First-principles data

Calculations on half-Heusler ScPdSb (space group #216) with HSE06 yield an electronic permittivity of 15.0, a refractive index of 3.88, a birefringence of 0.000, a reflectance below the gap of 0.348 and an electronic polarisability of 12.5 Å³ per formula unit. Calculations on SmGaSb2 (space group #20) with r2SCAN yield a plasma energy of 3.3 eV, a root mean square Fermi speed of 0.77 ×10⁶ m/s, a states of both spins at Fermi level of 0.19 per eV per atom, an electron phonon coupling lambda of 0.28, a transport electron phonon coupling of 0.39 and a phonon energy below which half of the transport coupling lies of 12 meV. With r²SCAN + spin-orbit coupling, we obtain for hole transport in Ga4SiO8 (space group #12) (remark: The holes are so heavy that they may hop rather than move in bands, which the calculation assumes) a Seebeck coefficient at 600 K (doping 1e+18 per cm³) of 773 μV/K, a Seebeck coefficient at 600 K (doping 1e+19 per cm³) of 575 μV/K, a Seebeck coefficient at 600 K (doping 1e+20 per cm³) of 376 μV/K and a Seebeck coefficient at 600 K (doping 1e+21 per cm³) of 178 μV/K. With r²SCAN+rVV10, we obtain for HfMo2O8 (space group P-31c) an energy above hull of 22 meV/atom, a cohesive energy of 6.33 eV/atom, a density of 4.96 g/cm³ and a formation energy with spin-orbit coupling of -2.556 eV/atom.